Simulation summary

We ran LDA on a neutral Te monovacancy (site 4 of 4) in Cd5STe4 in No. 8 (30-atom simulation cell) and found that its calculated gap between filled and empty levels is 0.324 eV.
When a neutral Te monovacancy in Ge6SSe4Te in No. 156 (48-atom simulation cell) is calculated with rev-vdW-DF2, the calculated gap between filled and empty levels is 0.085 eV.
We ran LDA on Ga-site Ge (site 2 of 2) in In2GaN3 in No. 146 (1/8 substitution) and found that its calculated gap between filled and empty levels is 0.000 eV.
We ran HISS on Sn-site Pb in Hf3Sn2S2Se8 in No. 164 (1/6 substitution) and found that its calculated gap between filled and empty levels is 0.744 eV.
We ran r2SCAN on La-site Ca (7-fold site) in La3BiO7 in No. 63 (1/12 substitution) and found that its calculated gap between filled and empty levels is 0.290 eV.
When Ge-site Ga in Ge2SiN4 in No. 141 (1/8 substitution) is calculated with HSE06, the calculated gap between filled and empty levels is 0.000 eV and the largest spin moment on one atom is 0.123 μB.
We ran rVV10 on O-site N (site 2 of 3) in GeS2O8 in No. 12 (1/24 substitution) and found that its calculated gap between filled and empty levels is 0.889 eV.
We ran r2SCAN+D3(BJ) on Hf-site Sb (4-fold site) in HfZrS3Te in No. 10 (1/4 substitution) and found that its calculated gap between filled and empty levels is 0.000 eV.
When a neutral Ge monovacancy (site 3 of 6) in Ge3Si in No. 2 (32-atom simulation cell) is calculated with PBEsol (remark: doubtful: it relaxed to a cell whose proportions differ from the given one's by over 8%), the calculated gap between filled and empty levels is 0.000 eV.
When O-site Cl in SrLa2RuO6 in No. 148 (1/24 substitution) is calculated with optB88-vdW, the calculated gap between filled and empty levels is 0.028 eV.
When Zn substituting for B in AgBO2 in C2/m (1 in 8) is calculated with HSE06 (remark: doubtful: a missing or small moment may come from starting with too little spin, or none), the calculated gap between filled and empty levels is 0.000 eV.
We ran HSE06 on Si substituting for Sb in BaCuSb in P63/mmc (1 in 8) and found that its calculated gap between filled and empty levels is 0.000 eV.
We ran HSE06+D3(BJ) on Br substituting for Se (site 2 of 6) in In5Ga3Se6S2 in P3m1 (16.7% Br) and found that its calculated gap between filled and empty levels is 0.000 eV.
We ran B3LYP on neutral interstitial F in Ac2ZnMnO6 in No. 12 (30-atom simulation cell) and found that its calculated gap between filled and empty levels is 2.200 eV, its net spin moment of the cell is 8 μB and its largest spin moment on one atom is 2.656 μB.
When Al substituting for Cd in BaCdOSe in P63mc (1 in 8) is calculated with HSE06, the calculated gap between filled and empty levels is 0.000 eV.
We ran HSE06 on a neutral Si vacancy (site 1 of 7) in Si7Ge2Sn5 in Cm (42-atom cell) (remark: doubtful: the moment doesn't fit the electron count, so bands are partly filled on this k-mesh) and found that its calculated gap between filled and empty levels is 0.000 eV, its net spin moment of the cell is 1 μB and its largest spin moment on one atom is 0.122 μB.
We ran PBEsol on YSc4GaN6 in No. 10 and found that its calculated gap between filled and empty levels is 0.191 eV and its calculated widest gap near the Fermi level is 0.220 eV.
We ran r2SCAN+rVV10 on neutral interstitial H in Sn2GeS2Se4 in No. 156 (36-atom simulation cell) and found that its calculated gap between filled and empty levels is 0.000 eV.
We ran PBEsol on a sheet of Hf3TiSe8 and found that its calculated gap between filled and empty levels is 0.021 eV.
When Te-site Bi (site 2 of 3) in Cd4HgSe2Te3 in No. 8 (1/9 substitution) is calculated with CAM-B3LYP (remark: doubtful), the calculated gap between filled and empty levels is 0.000 eV, the net spin moment of the cell is 0.000 μB and the largest spin moment on one atom is 0.000 μB.
When In-site Hg in InGaAlN3 in No. 9 (1/6 substitution) is calculated with HSEsol (remark: doubtful), the calculated gap between filled and empty levels is 0.749 eV.
We ran HSE06 on a neutral Sr monovacancy in BaSrSi in No. 216 (24-atom simulation cell) (remark: doubtful) and found that its calculated gap between filled and empty levels is 0.163 eV.
When a neutral In monovacancy (site 1 of 2) in In2Al4N5As in No. 156 (48-atom simulation cell) is calculated with HSE06, the calculated gap between filled and empty levels is 0.000 eV.
We ran HSE06 on Hf substituting for Y in YRhZn4 in F-43m (1 in 4) and found that its calculated gap between filled and empty levels is 0.000 eV.